Simulation summary

Task: estimate the DD-RSH-CAM result for W replacing Sr (W<sub>Sr</sub>) in Aurivillius-phase SBT (space group Cmc2<sub>1</sub>, No. 36).
Answer: distance from the W atom to its nearest neighbour, O (charge +4) 1.71 Å, displacement of the W atom from the lattice site (charge +4) 0.73 Å, distance from the W atom to its nearest neighbour, O (charge +3) 1.72 Å, displacement of the W atom from the lattice site (charge +3) 0.67 Å, distance from the W atom to its nearest neighbour, O (charge +2) 1.99 Å and displacement of the W atom from the lattice site (charge +2) 0.96 Å